{"formula": "gas-phase ligand exchange InCp + Al(CH3)3 → In(CH3) + Al(CH3)2Cp", "xc": "transition-state theory with Eckart tunneling on r²SCAN-D4//ωB97X-D3(BJ)", "remark": "not checked against measurements; a lower saddle may exist", "base-10 logarithm of the limiting high-pressure rate constant k_∞ in cm³ molecule⁻¹ s⁻¹ at 100 °C": -27.7, "base-10 logarithm of the limiting high-pressure rate constant k_∞ in cm³ molecule⁻¹ s⁻¹ at 200 °C": -24.9, "base-10 logarithm of the limiting high-pressure rate constant k_∞ in cm³ molecule⁻¹ s⁻¹ at 300 °C": -23.0, "base-10 logarithm of the limiting high-pressure rate constant k_∞ in cm³ molecule⁻¹ s⁻¹ at 400 °C": -21.6}
{"formula": "gas-phase insertion pathway from SiH₂Cl₂ + SiCl₂ to SiH₂ClSiCl₃", "xc": "transition-state theory with Eckart tunneling on CCSD(T)//ωB97X-D3(BJ)", "remark": "the same calculation in ωB97M-V missed its lab check on rates; may be far slower at low pressure", "base-10 logarithm of the limiting high-pressure rate constant k_∞ in cm³ molecule⁻¹ s⁻¹ at 100 °C": -22.0, "base-10 logarithm of the limiting high-pressure rate constant k_∞ in cm³ molecule⁻¹ s⁻¹ at 200 °C": -20.5, "base-10 logarithm of the limiting high-pressure rate constant k_∞ in cm³ molecule⁻¹ s⁻¹ at 300 °C": -19.5, "base-10 logarithm of the limiting high-pressure rate constant k_∞ in cm³ molecule⁻¹ s⁻¹ at 400 °C": -18.7}
{"formula": "gas-phase formation of Ta(CH₃O)F₄ and HF from TaF₅ and CH₃OH by protonolysis", "xc": "transition-state theory with Eckart tunneling on PBE0-D3(BJ)//ωB97X-D3(BJ)", "remark": "the same calculation in ωB97M-V missed its lab check on rates; overstated, as the saddle lies below the reactants", "base-10 logarithm of the limiting high-pressure rate constant k_∞ in cm³ molecule⁻¹ s⁻¹ at 100 °C": -13.2, "base-10 logarithm of the limiting high-pressure rate constant k_∞ in cm³ molecule⁻¹ s⁻¹ at 200 °C": -13.3, "base-10 logarithm of the limiting high-pressure rate constant k_∞ in cm³ molecule⁻¹ s⁻¹ at 300 °C": -13.4, "base-10 logarithm of the limiting high-pressure rate constant k_∞ in cm³ molecule⁻¹ s⁻¹ at 400 °C": -13.4}
{"formula": "reaction of TaF₅ with SiH₂Cl₂ to form Ta(SiHCl₂)F₄ and HF in the gas phase", "xc": "transition-state theory with Eckart tunneling on r²SCAN-D4//ωB97X-D3(BJ)", "remark": "not checked against measurements", "base-10 logarithm of the limiting high-pressure rate constant k_∞ in cm³ molecule⁻¹ s⁻¹ at 100 °C": -37.4, "base-10 logarithm of the limiting high-pressure rate constant k_∞ in cm³ molecule⁻¹ s⁻¹ at 200 °C": -32.5, "base-10 logarithm of the limiting high-pressure rate constant k_∞ in cm³ molecule⁻¹ s⁻¹ at 300 °C": -29.3, "base-10 logarithm of the limiting high-pressure rate constant k_∞ in cm³ molecule⁻¹ s⁻¹ at 400 °C": -27.0}
{"formula": "the gas-phase ligand exchange Ir(CH2CHCH2)(CO)3 + AlH3 → IrH(CO)3 + AlH2(CH2CHCH2)", "xc": "transition-state theory with Eckart tunneling on PW6B95-D3(BJ)//ωB97X-D3(BJ)", "remark": "not checked against measurements", "base-10 logarithm of the limiting high-pressure rate constant k_∞ in cm³ molecule⁻¹ s⁻¹ at 100 °C": -13.0, "base-10 logarithm of the limiting high-pressure rate constant k_∞ in cm³ molecule⁻¹ s⁻¹ at 200 °C": -13.0, "base-10 logarithm of the limiting high-pressure rate constant k_∞ in cm³ molecule⁻¹ s⁻¹ at 300 °C": -12.9, "base-10 logarithm of the limiting high-pressure rate constant k_∞ in cm³ molecule⁻¹ s⁻¹ at 400 °C": -12.9}
{"formula": "gas-phase abstraction Ir(EtCp)(chd) + OH → Ir(cyclo[CH2CHCHCHCHCH])(EtCp) + H2O", "case": "chd: 1,3-cyclohexadiene", "xc": "transition-state theory with Eckart tunneling on PW6B95-D3(BJ)//ωB97X-D3(BJ)", "remark": "not checked against measurements; part of the path wasn't followed, so the barrier may be higher; overstated, as the saddle lies below the reactants", "base-10 logarithm of the limiting high-pressure rate constant k_∞ in cm³ molecule⁻¹ s⁻¹ at 100 °C": -9.5, "base-10 logarithm of the limiting high-pressure rate constant k_∞ in cm³ molecule⁻¹ s⁻¹ at 200 °C": -9.9, "base-10 logarithm of the limiting high-pressure rate constant k_∞ in cm³ molecule⁻¹ s⁻¹ at 300 °C": -10.4, "base-10 logarithm of the limiting high-pressure rate constant k_∞ in cm³ molecule⁻¹ s⁻¹ at 400 °C": -10.7}
{"formula": "reaction of SiCl(CH₃)₃ with Si₂H₆ to form CH₃Si(CH₃)₂SiH₃ and SiH₃Cl in the gas phase", "xc": "transition-state theory with Eckart tunneling on r²SCAN-D4//ωB97X-D3(BJ)", "remark": "not checked against measurements", "base-10 logarithm of the limiting high-pressure rate constant k_∞ in cm³ molecule⁻¹ s⁻¹ at 100 °C": -50.6, "base-10 logarithm of the limiting high-pressure rate constant k_∞ in cm³ molecule⁻¹ s⁻¹ at 200 °C": -43.0, "base-10 logarithm of the limiting high-pressure rate constant k_∞ in cm³ molecule⁻¹ s⁻¹ at 300 °C": -38.1, "base-10 logarithm of the limiting high-pressure rate constant k_∞ in cm³ molecule⁻¹ s⁻¹ at 400 °C": -34.6}
{"formula": "oxidative addition reaction RhH(CO)₃ + H₂ → RhH₃(CO)₃ in the gas phase", "xc": "transition-state theory with Eckart tunneling on CCSD(T)//ωB97X-D3(BJ)", "remark": "the same calculation in ωB97M-V missed its lab check on rates; a lower saddle may exist; overstated, as the saddle lies below the reactants; may be far slower at low pressure; its basis overbinds saddles with such heavy atoms, so the barrier is probably too low", "base-10 logarithm of the limiting high-pressure rate constant k_∞ in cm³ molecule⁻¹ s⁻¹ at 100 °C": -12.7, "base-10 logarithm of the limiting high-pressure rate constant k_∞ in cm³ molecule⁻¹ s⁻¹ at 200 °C": -12.6, "base-10 logarithm of the limiting high-pressure rate constant k_∞ in cm³ molecule⁻¹ s⁻¹ at 300 °C": -12.5, "base-10 logarithm of the limiting high-pressure rate constant k_∞ in cm³ molecule⁻¹ s⁻¹ at 400 °C": -12.4}
{"formula": "gas-phase oxidative addition Ir(MeCp) + H2O → IrH(MeCp)(OH)", "xc": "transition-state theory with Eckart tunneling on PBE0-D3(BJ)//ωB97X-D3(BJ)", "remark": "the same calculation in ωB97M-V missed its lab check on rates; needs a change of spin, so may be far slower; overstated, as the saddle lies below the reactants; may be far slower at low pressure; strong spin-orbit coupling is left out", "log10 of the singlet-channel high-pressure limiting rate coefficient in cm³ molecule⁻¹ s⁻¹ at 100 °C": -9.3, "log10 of the singlet-channel high-pressure limiting rate coefficient in cm³ molecule⁻¹ s⁻¹ at 200 °C": -9.2, "log10 of the singlet-channel high-pressure limiting rate coefficient in cm³ molecule⁻¹ s⁻¹ at 300 °C": -9.4, "log10 of the singlet-channel high-pressure limiting rate coefficient in cm³ molecule⁻¹ s⁻¹ at 400 °C": -9.8}
{"formula": "the gas-phase protolysis TiF4 + HCl → TiClF3 + HF", "xc": "transition-state theory with Eckart tunneling on PW6B95-D3(BJ)//ωB97X-D3(BJ)", "remark": "the same calculation in ωB97M-V missed its lab check on rates", "base-10 logarithm of the limiting high-pressure rate constant k_∞ in cm³ molecule⁻¹ s⁻¹ at 100 °C": -20.2, "base-10 logarithm of the limiting high-pressure rate constant k_∞ in cm³ molecule⁻¹ s⁻¹ at 200 °C": -18.6, "base-10 logarithm of the limiting high-pressure rate constant k_∞ in cm³ molecule⁻¹ s⁻¹ at 300 °C": -17.5, "base-10 logarithm of the limiting high-pressure rate constant k_∞ in cm³ molecule⁻¹ s⁻¹ at 400 °C": -16.8}
{"formula": "oxidative addition reaction Co(CO)₃ + HI → CoHI(CO)₃ in the gas phase", "xc": "transition-state theory with Eckart tunneling on PBE0-D3(BJ)//ωB97X-D3(BJ)", "remark": "the same calculation in ωB97M-V missed its lab check on rates; overstated, as the saddle lies below the reactants; may be far slower at low pressure", "base-10 logarithm of the limiting high-pressure rate constant k_∞ in cm³ molecule⁻¹ s⁻¹ at 100 °C": -9.8, "base-10 logarithm of the limiting high-pressure rate constant k_∞ in cm³ molecule⁻¹ s⁻¹ at 200 °C": -10.1, "base-10 logarithm of the limiting high-pressure rate constant k_∞ in cm³ molecule⁻¹ s⁻¹ at 300 °C": -10.5, "base-10 logarithm of the limiting high-pressure rate constant k_∞ in cm³ molecule⁻¹ s⁻¹ at 400 °C": -10.7}
{"formula": "gas-phase abstraction Cu(acac)2 + H → Cu(CH3C(O)CHC(CH2)O)(acac) + H2", "case": "acac: acetylacetonate", "xc": "transition-state theory with Eckart tunneling on PBE0-D3(BJ)//ωB97X-D3(BJ)", "remark": "not checked against measurements", "base-10 logarithm of the limiting high-pressure rate constant k_∞ in cm³ molecule⁻¹ s⁻¹ at 100 °C": -12.4, "base-10 logarithm of the limiting high-pressure rate constant k_∞ in cm³ molecule⁻¹ s⁻¹ at 200 °C": -12.0, "base-10 logarithm of the limiting high-pressure rate constant k_∞ in cm³ molecule⁻¹ s⁻¹ at 300 °C": -11.7, "base-10 logarithm of the limiting high-pressure rate constant k_∞ in cm³ molecule⁻¹ s⁻¹ at 400 °C": -11.4}
{"formula": "gas-phase ligand-exchange reaction RuCl₂(CO)₃ + BH₃ → RuHCl(CO)₃ + BH₂Cl", "xc": "transition-state theory with Eckart tunneling on CCSD(T)//ωB97X-D3(BJ)", "remark": "not checked against measurements; in ωB97M-V at 300 °C it's limited by collisions, so only an upper bound; overstated, as the saddle lies below the reactants; its basis overbinds saddles with such heavy atoms, so the barrier is probably too low", "base-10 logarithm of the limiting high-pressure rate constant k_∞ in cm³ molecule⁻¹ s⁻¹ at 100 °C": -9.2, "base-10 logarithm of the limiting high-pressure rate constant k_∞ in cm³ molecule⁻¹ s⁻¹ at 200 °C": -9.2, "base-10 logarithm of the limiting high-pressure rate constant k_∞ in cm³ molecule⁻¹ s⁻¹ at 300 °C": -9.1, "base-10 logarithm of the limiting high-pressure rate constant k_∞ in cm³ molecule⁻¹ s⁻¹ at 400 °C": -9.1}
{"formula": "oxidative addition reaction Ru(CH₂CHCHCH₂)(CO)₂ + HCl → RuH(CH₂CHCHCH₂)Cl(CO)₂ in the gas phase", "xc": "transition-state theory with Eckart tunneling on PBE0-D3(BJ)//ωB97X-D3(BJ)", "remark": "the same calculation in ωB97M-V missed its lab check on rates; part of the path wasn't followed, so the barrier may be higher; overstated, as the saddle lies below the reactants; may be far slower at low pressure", "base-10 logarithm of the limiting high-pressure rate constant k_∞ in cm³ molecule⁻¹ s⁻¹ at 100 °C": -10.8, "base-10 logarithm of the limiting high-pressure rate constant k_∞ in cm³ molecule⁻¹ s⁻¹ at 200 °C": -11.4, "base-10 logarithm of the limiting high-pressure rate constant k_∞ in cm³ molecule⁻¹ s⁻¹ at 300 °C": -11.7, "base-10 logarithm of the limiting high-pressure rate constant k_∞ in cm³ molecule⁻¹ s⁻¹ at 400 °C": -11.9}
{"formula": "oxidative addition reaction PtCl₂(CO) + NH₃ → PtH(NH₂)Cl₂(CO) in the gas phase", "xc": "transition-state theory with Eckart tunneling on ωB97M-V//ωB97X-D3(BJ)", "remark": "this method missed its lab check on rates; may be far slower at low pressure; the pair may be trapped as a complex", "base-10 logarithm of the limiting high-pressure rate constant k_∞ in cm³ molecule⁻¹ s⁻¹ at 100 °C": -20.7, "base-10 logarithm of the limiting high-pressure rate constant k_∞ in cm³ molecule⁻¹ s⁻¹ at 200 °C": -19.2, "base-10 logarithm of the limiting high-pressure rate constant k_∞ in cm³ molecule⁻¹ s⁻¹ at 300 °C": -18.2, "base-10 logarithm of the limiting high-pressure rate constant k_∞ in cm³ molecule⁻¹ s⁻¹ at 400 °C": -17.4}
{"formula": "gas-phase abstraction Ru(C2H5)Cp(CO)2 + CH3 → Ru(C2H4)Cp(CO)2 + CH4", "xc": "transition-state theory with Eckart tunneling on PW6B95-D3(BJ)//ωB97X-D3(BJ)", "remark": "not checked against measurements", "base-10 logarithm of the limiting high-pressure rate constant k_∞ in cm³ molecule⁻¹ s⁻¹ at 100 °C": -16.9, "base-10 logarithm of the limiting high-pressure rate constant k_∞ in cm³ molecule⁻¹ s⁻¹ at 200 °C": -16.2, "base-10 logarithm of the limiting high-pressure rate constant k_∞ in cm³ molecule⁻¹ s⁻¹ at 300 °C": -15.7, "base-10 logarithm of the limiting high-pressure rate constant k_∞ in cm³ molecule⁻¹ s⁻¹ at 400 °C": -15.3}